According to PBEsol+SOC, orthorhombic CoCuRhTi [Pmmm] has a DOS within ~0.2 eV of E$_F$ of 0.771 states/eV per atom, a largest on-site spin moment of 0.682 Bohr magnetons and a maximum absolute site-resolved orbital moment m$_{orb}$ of 0.059 Bohr magnetons.